Relaxed structures from a DFT study of a P vacancy near the interface of pseudomorphic In0.5Ga0.5P on GaAs(001)

They can include metastable forms and reference structures, such as a clean host or a free molecule. Learned potentials proposed many of the starting structures, and made any amorphous part.

A periodic cell (As48Ga76In20P47, charge -2, net moment 1 μB), relaxed in r2SCAN:
191
Lattice="11.3359 0 0 0 11.3359 0 0 0 33.8213" pbc="T T T"
Ga 2.808 2.79 0.608
Ga 8.477 2.802 0.593
Ga 5.645 5.634 0.626
Ga 11.314 5.631 0.635
Ga 2.813 8.464 0.592
Ga 8.481 8.468 0.601
Ga 5.643 11.303 0.635
Ga 11.309 11.297 0.618
As 1.378 1.399 2.045
As 7.053 1.411 2.044
As 4.24 4.2 2.043
As 9.905 4.199 2.045
As 1.386 7.077 2.044
As 7.052 7.075 2.043
As 4.238 9.866 2.044
As 9.909 9.87 2.044
Ga 2.821 5.647 3.437
Ga 8.487 5.648 3.438
Ga 2.818 11.311 3.438
Ga 8.489 11.317 3.437
Ga 5.655 2.816 3.478
Ga 11.32 2.811 3.477
Ga 5.654 8.481 3.478
Ga 11.324 8.483 3.478
As 4.232 1.394 4.881
As 9.9 1.394 4.885
As 1.408 4.242 4.881
As 7.077 4.244 4.884
As 4.233 7.062 4.883
As 9.901 7.063 4.882
As 1.408 9.91 4.886
As 7.077 9.912 4.882
Ga 2.829 2.828 6.3
Ga 8.496 2.829 6.302
Ga 5.663 5.663 6.305
Ga 11.331 5.663 6.304
Ga 2.829 8.496 6.302
Ga 8.498 8.497 6.301
Ga 5.663 11.331 6.304
Ga 11.331 11.33 6.306
As 1.412 1.418 7.724
As 7.08 1.418 7.725
As 4.247 4.249 7.724
As 9.915 4.25 7.724
As 1.412 7.087 7.725
As 7.08 7.086 7.724
As 4.247 9.917 7.724
As 9.916 9.918 7.725
Ga 2.838 0.009 9.149
Ga 0.004 2.844 9.148
Ga 5.672 2.844 9.148
Ga 2.838 5.678 9.148
Ga 8.505 5.677 9.149
Ga 5.672 8.511 9.148
Ga 8.507 0.01 9.15
Ga 0.005 8.513 9.15
As 4.257 1.433 10.564
As 9.926 1.435 10.568
As 1.42 4.265 10.562
As 7.088 4.264 10.568
As 4.256 7.101 10.566
As 9.924 7.101 10.565
As 1.422 9.934 10.57
As 7.089 9.931 10.564
Ga 0.016 0.03 11.999
Ga 5.682 0.024 11.99
Ga 2.847 2.86 11.99
Ga 8.514 2.859 11.999
Ga 0.012 5.692 11.99
Ga 5.68 5.692 11.995
Ga 2.848 8.526 11.998
Ga 8.514 8.527 11.994
As 7.103 1.435 13.407
As 1.441 1.45 13.411
As 4.255 4.285 13.407
As 9.928 4.291 13.407
As 1.434 7.104 13.406
As 7.103 7.108 13.408
As 4.263 9.958 13.407
As 9.926 9.956 13.404
Ga 0.024 2.884 14.825
Ga 5.684 2.867 14.816
Ga 0.021 8.541 14.815
Ga 5.692 8.544 14.821
Ga 2.863 0.046 14.86
Ga 8.526 0.038 14.862
Ga 2.851 5.703 14.862
Ga 8.524 5.709 14.861
As 9.962 1.479 16.24
As 7.095 4.266 16.234
As 4.278 7.151 16.238
As 9.95 7.156 16.249
As 1.425 9.952 16.23
As 4.294 1.476 16.26
As 1.42 4.289 16.267
As 7.104 9.938 16.254
Ga 5.693 5.713 17.644
Ga 0.035 0.051 17.671
Ga 5.721 0.05 17.687
Ga 2.848 2.873 17.703
Ga 8.535 2.881 17.685
Ga 0.024 5.751 17.695
Ga 2.856 8.568 17.678
Ga 8.543 8.56 17.717
P 1.497 1.376 18.992
P 7.227 1.373 18.993
P 4.218 4.391 18.953
P 9.88 4.385 18.97
P 7.165 7.048 18.966
P 1.473 7.149 18.999
P 4.228 10.039 18.97
P 9.905 10.067 19.003
Ga 2.879 0.025 20.441
In 5.714 2.882 20.364
In 11.307 2.856 20.429
Ga 8.529 5.726 20.424
Ga 2.843 5.76 20.363
In 5.71 8.551 20.415
Ga 8.622 0.09 20.52
In 0.054 8.678 20.539
P 1.567 4.332 21.702
P 4.18 1.482 21.757
P 7.244 4.273 21.799
P 4.141 7.133 21.794
P 9.81 7.167 21.821
P 7.264 9.95 21.82
P 9.984 1.394 21.988
P 1.569 10.129 21.997
Ga 2.604 2.707 23.125
In 5.668 0.026 23.205
Ga 8.549 2.826 23.197
In 5.629 5.634 23.221
In 0.019 5.68 23.183
Ga 2.855 8.544 23.221
Ga 8.582 8.599 23.299
In 0.816 0.682 23.82
P 4.027 4.156 24.54
P 9.97 10.099 24.531
P 7.218 1.426 24.63
P 9.806 4.261 24.618
P 1.535 7.105 24.622
P 7.215 7.081 24.6
P 4.162 9.903 24.643
In 11.295 2.608 25.878
Ga 2.578 11.214 25.927
In 5.58 2.785 25.996
Ga 2.802 5.601 25.976
Ga 8.472 5.639 26.023
In 5.662 8.449 26.046
In 11.261 8.522 25.997
Ga 8.536 11.276 25.99
P 1.473 4.123 27.336
P 4.006 1.312 27.352
P 7.151 4.202 27.428
P 4.1 7.006 27.439
P 9.774 7.042 27.442
P 7.19 9.897 27.445
P 9.755 1.363 27.482
P 1.494 9.8 27.523
Ga 2.796 2.765 28.78
Ga 8.446 2.781 28.837
In 11.307 5.563 28.803
Ga 8.474 8.463 28.836
In 5.585 11.296 28.814
In 5.64 5.613 28.875
Ga 2.795 8.395 28.869
In 11.307 11.278 28.879
P 1.521 1.396 30.28
P 7.146 1.378 30.273
P 4.075 4.162 30.264
P 9.749 4.181 30.275
P 1.5 6.989 30.285
P 7.185 7.064 30.286
P 4.087 9.84 30.279
P 9.754 9.848 30.301
In 5.626 2.786 31.707
In 11.306 2.792 31.701
Ga 2.802 5.592 31.677
Ga 8.478 5.629 31.669
In 11.313 8.436 31.697
In 5.642 8.466 31.712
Ga 2.807 11.29 31.664
Ga 8.456 11.293 31.665
P 4.157 1.285 33.137
P 9.823 1.29 33.122
P 1.447 4.284 33.144
P 7.114 4.298 33.122
P 4.161 6.95 33.122
P 9.832 6.954 33.137
P 1.449 9.957 33.12
P 7.117 9.968 33.14

A periodic cell (As48Ga76In20P47, net moment 1 μB), relaxed in r2SCAN:
191
Lattice="11.3359 0 0 0 11.3359 0 0 0 33.8213" pbc="T T T"
Ga 2.845 2.795 0.617
Ga 8.507 2.802 0.613
Ga 5.675 5.633 0.643
Ga 2.838 8.469 0.612
Ga 8.511 8.469 0.615
Ga 0.009 11.293 0.64
Ga 5.673 11.306 0.65
Ga 0.006 5.634 0.652
As 1.411 1.403 2.048
As 7.076 7.079 2.049
As 7.076 1.414 2.053
As 4.266 4.202 2.051
As 9.93 4.203 2.053
As 1.407 7.081 2.053
As 4.262 9.871 2.05
As 9.934 9.87 2.052
Ga 2.839 5.647 3.445
Ga 8.505 5.647 3.447
Ga 2.838 11.313 3.449
Ga 8.506 11.316 3.446
Ga 0.005 2.808 3.483
Ga 5.673 2.814 3.49
Ga 0.004 8.481 3.49
Ga 5.671 8.481 3.485
As 4.245 1.395 4.888
As 9.914 1.395 4.887
As 1.421 4.243 4.884
As 7.089 4.246 4.889
As 4.245 7.064 4.887
As 9.913 7.064 4.888
As 1.421 9.912 4.89
As 7.088 9.913 4.886
Ga 2.835 2.826 6.303
Ga 8.504 2.826 6.303
Ga 0.001 5.659 6.306
Ga 5.668 5.66 6.307
Ga 2.835 8.493 6.304
Ga 8.502 8.494 6.303
Ga 0.001 11.328 6.308
Ga 5.669 11.328 6.307
As 1.412 1.418 7.725
As 7.08 1.418 7.725
As 4.247 4.249 7.725
As 9.915 4.249 7.725
As 1.412 7.085 7.725
As 7.08 7.086 7.726
As 4.247 9.917 7.726
As 9.915 9.917 7.726
Ga 2.831 0.005 9.144
Ga 8.499 0.005 9.144
Ga 5.666 2.839 9.143
Ga 11.334 2.839 9.143
Ga 2.832 5.673 9.143
Ga 8.499 5.673 9.144
Ga 5.666 8.507 9.143
Ga 11.334 8.508 9.144
As 4.244 1.431 10.564
As 9.912 1.432 10.563
As 1.409 4.262 10.562
As 7.077 4.262 10.565
As 4.245 7.099 10.563
As 9.912 7.099 10.564
As 1.408 9.932 10.566
As 7.077 9.929 10.563
Ga 5.662 0.017 11.978
Ga 11.328 0.021 11.983
Ga 2.828 2.854 11.983
Ga 8.497 2.852 11.984
Ga 5.662 5.687 11.981
Ga 11.331 5.685 11.979
Ga 2.829 8.521 11.984
Ga 8.496 8.52 11.984
As 1.409 1.442 13.405
As 7.079 1.432 13.4
As 4.235 4.285 13.402
As 9.904 4.285 13.401
As 1.412 7.101 13.399
As 7.079 7.103 13.403
As 4.237 9.952 13.402
As 9.901 9.953 13.402
Ga 2.824 0.034 14.836
Ga 8.489 0.029 14.844
Ga 5.659 2.862 14.794
Ga 11.327 2.873 14.807
Ga 2.826 5.701 14.843
Ga 8.495 5.699 14.84
Ga 5.661 8.534 14.802
Ga 11.328 8.531 14.794
As 4.248 1.477 16.234
As 9.916 1.474 16.236
As 7.061 4.263 16.23
As 4.248 7.147 16.24
As 9.918 7.148 16.235
As 1.392 9.936 16.227
As 7.058 9.934 16.247
As 1.388 4.283 16.25
Ga 5.645 0.041 17.645
Ga 11.319 0.032 17.636
Ga 5.663 5.71 17.632
Ga 2.82 2.877 17.666
Ga 8.489 2.876 17.668
Ga 11.324 5.736 17.658
Ga 8.497 8.543 17.679
Ga 2.822 8.558 17.669
P 1.46 1.37 18.954
P 7.131 1.366 18.965
P 4.179 4.386 18.96
P 9.85 4.382 18.961
P 7.13 7.043 18.964
P 1.439 7.115 18.991
P 4.172 10.049 18.985
P 9.854 10.045 18.978
Ga 2.779 0.03 20.415
Ga 8.497 0.039 20.42
In 11.291 2.839 20.361
In 5.676 2.889 20.362
Ga 8.497 5.718 20.4
Ga 2.831 5.773 20.357
In 5.664 8.547 20.386
In 0.003 8.637 20.484
P 1.496 4.336 21.724
P 4.125 1.438 21.805
P 9.783 1.454 21.82
P 7.204 4.287 21.801
P 9.789 7.139 21.811
P 4.093 7.167 21.812
P 7.207 9.94 21.818
P 1.495 10.094 21.965
Ga 3.068 3.158 22.927
Ga 8.508 2.879 23.217
In 5.682 5.745 23.198
Ga 8.527 8.552 23.247
In 5.67 0.01 23.27
In 11.298 5.696 23.252
Ga 2.812 8.575 23.26
In 0.087 0.363 23.507
P 7.242 1.418 24.637
P 4.16 4.259 24.639
P 1.536 7.098 24.636
P 7.238 7.095 24.649
P 9.857 9.968 24.627
P 9.871 4.172 24.661
P 4.097 9.962 24.684
In 0.199 2.4 25.702
Ga 2.79 5.635 26.046
Ga 8.541 5.615 26.04
Ga 2.73 0.026 26.127
In 5.683 2.778 26.066
In 5.647 8.488 26.066
In 11.329 8.506 26.073
Ga 8.524 11.298 26.07
P 1.5 4.06 27.292
P 9.877 1.377 27.411
P 4.16 1.366 27.492
P 7.216 4.229 27.455
P 4.13 7.015 27.459
P 9.818 7.031 27.459
P 1.543 9.854 27.534
P 7.209 9.887 27.473
Ga 2.838 2.798 28.831
Ga 8.553 2.792 28.818
In 0.024 5.527 28.802
In 5.678 5.623 28.909
Ga 2.835 8.415 28.893
Ga 8.513 8.453 28.865
In 5.689 11.288 28.932
In 11.332 11.292 28.921
P 1.558 1.407 30.294
P 7.26 1.406 30.285
P 4.117 4.182 30.288
P 9.806 4.181 30.284
P 1.536 6.985 30.269
P 7.22 7.07 30.303
P 4.123 9.841 30.305
P 9.791 9.845 30.31
In 0.012 2.793 31.736
In 5.684 2.788 31.715
Ga 2.838 5.609 31.701
Ga 8.516 5.627 31.685
In 0.015 8.426 31.71
In 5.677 8.464 31.75
Ga 2.839 11.297 31.69
Ga 8.516 11.297 31.702
P 4.201 1.292 33.134
P 9.868 1.293 33.146
P 7.151 4.302 33.131
P 4.189 6.955 33.141
P 9.864 6.955 33.141
P 1.479 9.956 33.123
P 7.153 9.977 33.148
P 1.482 4.296 33.154

A periodic cell (As48Ga76In20P47, charge +2, net moment 1 μB), relaxed in r2SCAN:
191
Lattice="11.3359 0 0 0 11.3359 0 0 0 33.8213" pbc="T T T"
Ga 2.835 2.798 0.616
Ga 8.496 2.804 0.611
Ga 5.666 5.635 0.64
Ga 11.334 5.638 0.65
Ga 2.831 8.467 0.61
Ga 8.503 8.47 0.613
Ga 5.667 11.307 0.649
Ga 11.333 11.295 0.638
As 1.401 1.404 2.042
As 7.069 1.415 2.049
As 4.26 4.203 2.046
As 9.923 4.203 2.046
As 1.401 7.081 2.049
As 7.068 7.08 2.043
As 4.256 9.87 2.044
As 9.926 9.871 2.048
Ga 2.833 5.647 3.442
Ga 8.499 5.648 3.442
Ga 2.832 11.313 3.443
Ga 8.501 11.316 3.443
Ga 5.667 2.815 3.486
Ga 11.334 2.81 3.48
Ga -0.001 8.482 3.487
Ga 5.666 8.481 3.482
As 4.24 1.395 4.879
As 9.909 1.396 4.88
As 1.416 4.243 4.877
As 7.084 4.246 4.881
As 4.241 7.064 4.88
As 9.908 7.064 4.88
As 1.417 9.913 4.882
As 7.084 9.913 4.879
Ga 2.832 2.826 6.301
Ga 8.501 2.827 6.302
Ga 5.666 5.661 6.305
Ga 11.334 5.659 6.304
Ga 2.833 8.494 6.302
Ga 8.5 8.495 6.301
Ga 5.666 11.328 6.305
Ga 11.334 11.328 6.306
As 1.41 1.418 7.718
As 7.078 1.418 7.718
As 4.245 4.249 7.717
As 9.913 4.249 7.718
As 1.409 7.086 7.718
As 7.078 7.086 7.718
As 4.245 9.917 7.719
As 9.913 9.918 7.718
Ga 2.83 0.006 9.145
Ga 8.499 0.006 9.145
Ga 5.665 2.84 9.144
Ga 11.333 2.839 9.144
Ga 2.831 5.674 9.144
Ga 8.499 5.674 9.145
Ga 5.665 8.507 9.144
Ga 11.333 8.508 9.145
As 4.244 1.433 10.558
As 9.913 1.432 10.558
As 1.409 4.263 10.556
As 7.076 4.263 10.559
As 4.245 7.1 10.557
As 9.912 7.1 10.557
As 1.408 9.932 10.56
As 7.077 9.93 10.556
Ga 5.664 0.018 11.981
Ga 11.332 0.022 11.988
Ga 2.83 2.855 11.986
Ga 8.499 2.852 11.987
Ga 5.664 5.688 11.985
Ga 11.333 5.686 11.981
Ga 2.831 8.521 11.987
Ga 8.498 8.521 11.987
As 1.414 1.443 13.402
As 7.082 1.433 13.395
As 4.237 4.285 13.399
As 9.906 4.286 13.396
As 1.414 7.101 13.395
As 7.082 7.104 13.4
As 4.24 9.953 13.397
As 9.903 9.953 13.398
Ga 2.832 0.035 14.841
Ga 8.493 0.03 14.846
Ga 5.664 2.863 14.798
Ga 11.331 2.875 14.809
Ga 2.829 5.701 14.845
Ga 8.5 5.7 14.844
Ga 5.665 8.536 14.805
Ga 11.331 8.531 14.797
As 4.26 1.475 16.236
As 9.921 1.475 16.232
As 1.393 4.283 16.247
As 7.067 4.262 16.228
As 4.252 7.148 16.235
As 9.922 7.147 16.234
As 1.397 9.937 16.222
As 7.064 9.934 16.245
Ga 11.326 0.033 17.633
Ga 5.668 5.71 17.628
Ga 5.662 0.042 17.654
Ga 2.826 2.875 17.664
Ga 8.497 2.876 17.669
Ga 11.33 5.735 17.66
Ga 8.503 8.544 17.68
Ga 2.827 8.559 17.666
P 1.467 1.368 18.951
P 7.154 1.364 18.977
P 4.184 4.385 18.952
P 9.856 4.38 18.96
P 7.135 7.042 18.959
P 1.446 7.117 18.987
P 9.863 10.048 18.975
P 4.177 10.05 18.98
In 5.68 2.889 20.349
Ga 2.838 5.771 20.346
Ga 2.785 0.028 20.41
Ga 8.528 0.038 20.436
In 11.3 2.836 20.355
Ga 8.502 5.717 20.393
In 5.668 8.548 20.374
In 0.008 8.636 20.474
P 1.501 4.337 21.715
P 4.125 1.443 21.799
P 7.21 4.28 21.789
P 9.791 7.144 21.801
P 4.102 7.162 21.802
P 7.212 9.939 21.811
P 9.83 1.447 21.855
P 1.5 10.093 21.966
Ga 3.073 3.166 22.918
In 5.698 0.043 23.24
Ga 8.512 2.877 23.202
In 5.687 5.738 23.182
In 11.3 5.698 23.226
Ga 2.787 8.539 23.233
Ga 8.531 8.556 23.235
In 0.124 0.349 23.549
P 7.257 1.42 24.634
P 9.848 4.199 24.639
P 4.159 4.266 24.632
P 1.534 7.084 24.632
P 7.249 7.084 24.631
P 4.146 9.918 24.631
P 9.85 9.974 24.625
In 0.123 2.479 25.714
In 5.696 2.793 26.03
Ga 2.79 5.631 26.046
Ga 8.529 5.618 26.047
In 11.3 8.475 26.036
In 5.684 8.444 26.075
Ga 8.52 11.295 26.074
Ga 3.045 11.026 26.343
P 1.488 4.067 27.294
P 9.852 1.39 27.413
P 4.147 1.386 27.466
P 7.199 4.231 27.456
P 4.121 7.016 27.458
P 9.806 7.031 27.463
P 1.488 9.828 27.545
P 7.201 9.889 27.472
Ga 2.793 2.799 28.845
Ga 8.531 2.8 28.825
In 0.008 5.529 28.809
In 5.668 5.625 28.917
Ga 2.839 8.398 28.914
Ga 8.504 8.455 28.869
In 5.688 11.28 28.944
In 11.306 11.33 28.936
P 1.548 1.406 30.306
P 7.237 1.415 30.282
P 4.104 4.175 30.277
P 9.792 4.181 30.284
P 1.518 6.988 30.267
P 7.212 7.071 30.301
P 4.113 9.843 30.305
P 9.784 9.849 30.303
In 5.667 2.794 31.724
In 11.332 2.8 31.745
Ga 2.829 5.609 31.698
Ga 8.507 5.629 31.688
In 0.003 8.433 31.716
Ga 2.831 11.295 31.703
Ga 8.501 11.297 31.699
In 5.672 8.462 31.753
P 4.191 1.292 33.136
P 9.853 1.293 33.14
P 1.474 4.3 33.15
P 7.142 4.305 33.128
P 4.18 6.954 33.134
P 9.855 6.957 33.138
P 1.469 9.956 33.124
P 7.144 9.978 33.144

A periodic cell (As48Ga76In20P47, charge +3), relaxed in r2SCAN:
191
Lattice="11.3359 0 0 0 11.3359 0 0 0 33.8213" pbc="T T T"
Ga 2.837 2.796 0.608
Ga 8.498 2.803 0.603
Ga 0 5.636 0.643
Ga 5.668 5.633 0.632
Ga 2.832 8.465 0.603
Ga 8.505 8.469 0.605
Ga 5.668 11.306 0.642
Ga 11.335 11.293 0.63
As 1.402 1.403 2.036
As 7.07 1.414 2.043
As 4.261 4.202 2.04
As 9.925 4.202 2.04
As 1.402 7.08 2.043
As 7.069 7.079 2.037
As 4.257 9.869 2.038
As 9.928 9.87 2.042
Ga 2.835 5.645 3.437
Ga 8.501 5.647 3.437
Ga 2.834 11.311 3.438
Ga 8.502 11.315 3.438
Ga 0 2.808 3.475
Ga 5.669 2.814 3.482
Ga 0.001 8.481 3.482
Ga 5.668 8.48 3.477
As 4.241 1.395 4.873
As 9.91 1.395 4.874
As 1.416 4.243 4.871
As 7.085 4.246 4.875
As 4.242 7.064 4.873
As 9.909 7.064 4.874
As 1.417 9.913 4.876
As 7.084 9.913 4.873
Ga 2.833 2.825 6.299
Ga 8.502 2.826 6.3
Ga -0.001 5.658 6.302
Ga 5.667 5.66 6.304
Ga 2.834 8.493 6.301
Ga 8.501 8.493 6.3
Ga -0.001 11.327 6.304
Ga 5.667 11.327 6.303
As 1.41 1.419 7.713
As 7.077 1.419 7.713
As 4.245 4.25 7.712
As 9.913 4.25 7.713
As 1.409 7.087 7.713
As 7.077 7.087 7.713
As 4.245 9.918 7.714
As 9.913 9.918 7.713
Ga 2.831 0.006 9.147
Ga 8.5 0.005 9.147
Ga 5.666 2.84 9.146
Ga 11.334 2.839 9.146
Ga 2.832 5.673 9.146
Ga 8.499 5.673 9.147
Ga 5.666 8.507 9.146
Ga 11.334 8.508 9.148
As 4.242 1.434 10.555
As 9.912 1.433 10.555
As 1.408 4.264 10.553
As 7.075 4.264 10.556
As 4.244 7.101 10.555
As 9.911 7.101 10.555
As 1.407 9.934 10.558
As 7.076 9.931 10.554
Ga 5.664 0.018 11.986
Ga 11.332 0.023 11.993
Ga 2.83 2.855 11.992
Ga 8.498 2.853 11.992
Ga 5.664 5.688 11.99
Ga 11.332 5.687 11.986
Ga 2.831 8.521 11.992
Ga 8.497 8.521 11.992
As 1.413 1.444 13.401
As 7.08 1.434 13.394
As 4.235 4.287 13.398
As 9.905 4.287 13.395
As 1.413 7.102 13.394
As 7.081 7.105 13.399
As 4.239 9.955 13.396
As 9.902 9.955 13.397
Ga 2.832 0.036 14.85
Ga 5.663 2.863 14.806
Ga 11.33 2.876 14.818
Ga 5.664 8.536 14.814
Ga 11.33 8.532 14.805
Ga 8.492 0.031 14.854
Ga 2.828 5.702 14.854
Ga 8.499 5.701 14.852
As 4.259 1.476 16.238
As 9.919 1.476 16.233
As 1.393 4.284 16.248
As 7.066 4.264 16.229
As 4.25 7.149 16.236
As 9.921 7.148 16.235
As 1.396 9.939 16.223
As 7.064 9.936 16.245
Ga 11.325 0.034 17.643
Ga 5.667 5.711 17.638
Ga 5.662 0.042 17.665
Ga 2.825 2.876 17.674
Ga 8.496 2.876 17.679
Ga 11.33 5.736 17.67
Ga 8.503 8.544 17.69
Ga 2.826 8.56 17.677
P 1.466 1.369 18.953
P 7.154 1.365 18.98
P 4.183 4.386 18.954
P 9.855 4.38 18.962
P 7.134 7.043 18.961
P 1.444 7.118 18.989
P 9.861 10.049 18.977
P 4.175 10.052 18.982
Ga 2.784 0.029 20.419
Ga 8.528 0.039 20.446
In 11.298 2.836 20.364
In 5.68 2.889 20.357
Ga 8.501 5.718 20.401
Ga 2.836 5.771 20.355
In 5.667 8.549 20.382
In 0.006 8.638 20.484
P 1.499 4.337 21.717
P 4.125 1.445 21.8
P 7.211 4.279 21.792
P 9.789 7.144 21.803
P 4.102 7.161 21.803
P 7.21 9.939 21.813
P 9.831 1.446 21.859
P 1.5 10.093 21.968
Ga 3.073 3.168 22.921
In 5.697 0.044 23.245
Ga 8.512 2.876 23.208
In 5.688 5.738 23.188
In 11.298 5.699 23.231
Ga 2.787 8.539 23.237
Ga 8.53 8.556 23.24
In 0.129 0.35 23.558
P 7.256 1.42 24.635
P 9.847 4.198 24.641
P 4.159 4.267 24.634
P 1.533 7.085 24.633
P 7.249 7.084 24.632
P 4.145 9.917 24.631
P 9.85 9.975 24.624
In 0.123 2.483 25.721
In 5.696 2.794 26.032
Ga 2.789 5.633 26.048
Ga 8.529 5.617 26.049
In 11.298 8.476 26.037
In 5.684 8.444 26.076
Ga 8.519 11.295 26.075
Ga 3.044 11.026 26.344
P 1.489 4.068 27.295
P 9.851 1.39 27.413
P 4.146 1.387 27.465
P 7.199 4.231 27.456
P 4.122 7.017 27.458
P 9.805 7.031 27.463
P 1.487 9.827 27.544
P 7.202 9.889 27.471
Ga 2.794 2.799 28.844
Ga 8.532 2.799 28.823
In 0.007 5.529 28.806
In 5.668 5.625 28.915
Ga 2.838 8.398 28.912
Ga 8.504 8.455 28.868
In 5.687 11.279 28.94
In 11.306 11.33 28.934
P 1.548 1.405 30.304
P 7.238 1.414 30.28
P 4.105 4.175 30.276
P 9.793 4.181 30.282
P 1.519 6.986 30.265
P 7.213 7.07 30.3
P 4.113 9.843 30.303
P 9.784 9.849 30.301
In 5.668 2.793 31.718
In 11.333 2.8 31.739
Ga 2.829 5.608 31.693
Ga 8.508 5.628 31.683
In 0.004 8.433 31.709
In 5.672 8.462 31.747
Ga 2.832 11.294 31.698
Ga 8.502 11.296 31.694
P 4.193 1.292 33.132
P 9.855 1.292 33.136
P 1.475 4.299 33.146
P 7.143 4.303 33.124
P 4.182 6.953 33.13
P 9.857 6.956 33.135
P 1.47 9.955 33.121
P 7.145 9.977 33.141

A periodic cell (As48Ga76In20P47, charge -1), relaxed in r2SCAN:
191
Lattice="11.3359 0 0 0 11.3359 0 0 0 33.8213" pbc="T T T"
Ga 2.847 2.804 0.594
Ga 8.503 2.809 0.589
Ga 0.005 5.646 0.626
Ga 5.67 5.641 0.619
Ga 2.833 8.475 0.59
Ga 8.507 8.481 0.589
Ga 5.67 11.317 0.625
Ga 11.326 11.308 0.614
As 1.405 1.412 2.027
As 7.074 1.421 2.038
As 4.265 4.211 2.038
As 9.93 4.211 2.033
As 1.407 7.087 2.039
As 7.075 7.086 2.03
As 4.261 9.878 2.032
As 9.929 9.878 2.038
Ga 2.838 5.654 3.435
Ga 8.505 5.654 3.431
Ga 2.834 11.318 3.43
Ga 8.504 11.323 3.434
Ga 0.006 2.818 3.468
Ga 5.672 2.821 3.477
Ga 0.003 8.488 3.476
Ga 5.671 8.487 3.47
As 4.245 1.399 4.877
As 9.916 1.401 4.878
As 1.422 4.248 4.877
As 7.091 4.25 4.88
As 4.248 7.069 4.879
As 9.914 7.068 4.879
As 1.422 9.917 4.881
As 7.089 9.917 4.878
Ga 2.837 2.829 6.299
Ga 8.506 2.83 6.3
Ga 0.003 5.663 6.303
Ga 5.672 5.664 6.303
Ga 2.838 8.498 6.301
Ga 8.505 8.498 6.3
Ga 0.003 11.333 6.303
Ga 5.67 11.332 6.303
As 1.417 1.419 7.725
As 7.085 1.419 7.725
As 4.252 4.25 7.724
As 9.92 4.25 7.726
As 1.417 7.087 7.725
As 7.085 7.087 7.725
As 4.252 9.919 7.726
As 9.921 9.919 7.725
Ga 0.004 2.839 9.15
Ga 5.67 2.84 9.15
Ga 2.838 5.674 9.149
Ga 5.672 8.508 9.149
Ga 2.837 0.007 9.151
Ga 8.506 0.006 9.15
Ga 8.505 5.674 9.15
Ga 0.003 8.509 9.15
As 4.251 1.431 10.573
As 9.923 1.429 10.573
As 1.417 4.261 10.569
As 7.084 4.261 10.572
As 4.253 7.097 10.571
As 9.92 7.098 10.571
As 1.417 9.929 10.573
As 7.085 9.928 10.57
Ga 0.006 0.017 12.002
Ga 5.672 0.015 11.994
Ga 8.505 2.849 11.999
Ga 2.835 2.853 12.001
Ga 0.003 5.684 11.994
Ga 5.672 5.685 11.999
Ga 2.839 8.518 11.999
Ga 8.505 8.518 12
As 1.423 1.437 13.425
As 7.091 1.427 13.415
As 4.246 4.28 13.419
As 9.915 4.281 13.414
As 1.423 7.097 13.414
As 7.091 7.099 13.421
As 4.25 9.948 13.416
As 9.914 9.947 13.419
Ga 5.671 2.855 14.822
Ga 11.33 2.864 14.833
Ga 0.005 8.526 14.822
Ga 5.672 8.531 14.829
Ga 2.849 0.033 14.866
Ga 8.505 0.026 14.869
Ga 2.835 5.696 14.868
Ga 8.507 5.692 14.867
As 1.403 9.943 16.244
As 4.283 1.461 16.272
As 9.917 1.473 16.27
As 1.406 4.261 16.263
As 7.076 4.251 16.254
As 4.258 7.144 16.262
As 9.935 7.133 16.261
As 7.076 9.93 16.269
Ga 0.004 0.042 17.67
Ga 5.7 0.041 17.712
Ga 2.832 2.855 17.7
Ga 8.482 2.862 17.731
Ga 0.005 5.704 17.683
Ga 5.668 5.691 17.656
Ga 8.513 8.538 17.706
Ga 2.835 8.569 17.694
P 1.471 1.366 18.999
P 9.872 4.345 18.998
P 4.198 4.356 18.974
P 7.14 7.029 18.972
P 1.464 7.093 18.979
P 4.191 10.062 19.012
P 9.866 10.055 18.997
P 7.152 1.373 19.082
Ga 2.838 5.735 20.363
Ga 8.494 5.683 20.408
In 5.685 8.548 20.397
In 0.004 8.594 20.45
Ga 2.828 0.058 20.483
Ga 8.591 0.053 20.531
In 5.58 2.842 20.491
In 11.324 2.836 20.462
P 1.527 4.366 21.743
P 7.244 4.218 21.809
P 4.156 7.099 21.784
P 9.748 7.163 21.786
P 7.195 9.967 21.837
P 1.556 9.974 21.904
P 9.985 1.358 22.017
P 3.953 1.535 21.974
In 5.609 0.062 23.231
Ga 8.561 2.816 23.238
In 5.704 5.67 23.202
In 11.289 5.73 23.176
Ga 2.857 8.473 23.209
Ga 8.493 8.549 23.247
Ga 2.535 3.024 23.428
In 0.392 0.053 23.742
P 7.215 1.418 24.636
P 9.862 4.224 24.622
P 4.15 4.307 24.632
P 1.538 7.08 24.631
P 7.234 7.077 24.631
P 4.124 9.885 24.622
P 9.823 9.915 24.644
In 0.495 2.749 25.47
Ga 2.541 11.141 25.904
Ga 8.571 0.025 26.046
In 5.607 2.786 26.026
Ga 8.511 5.6 26.032
Ga 2.87 5.69 26.06
In 11.282 8.43 26.066
In 5.696 8.5 26.053
P 10.014 1.5 27.239
P 3.971 1.305 27.299
P 1.543 4.186 27.355
P 7.188 4.195 27.432
P 7.226 9.945 27.447
P 9.765 7.007 27.479
P 4.171 7.076 27.482
P 1.482 9.795 27.53
Ga 8.596 2.776 28.725
In 11.305 0.015 28.826
Ga 2.822 2.78 28.778
In 0.002 5.564 28.832
Ga 8.491 8.486 28.847
In 5.589 11.321 28.801
In 5.689 5.619 28.89
Ga 2.84 8.435 28.893
P 7.227 1.406 30.179
P 1.545 1.409 30.265
P 4.116 4.166 30.252
P 9.786 4.172 30.267
P 1.536 7.014 30.276
P 7.216 7.082 30.291
P 4.117 9.875 30.288
P 9.794 9.885 30.264
Ga 8.479 11.311 31.634
In 0.005 2.797 31.707
In 5.703 2.792 31.665
Ga 2.837 5.603 31.669
Ga 8.514 5.633 31.662
In 0.006 8.468 31.683
In 5.668 8.48 31.719
Ga 2.829 11.319 31.669
P 4.208 1.31 33.108
P 9.842 1.298 33.107
P 1.478 4.299 33.132
P 7.148 4.308 33.111
P 4.185 6.961 33.115
P 9.865 6.973 33.115
P 1.475 9.977 33.114
P 7.147 9.989 33.122
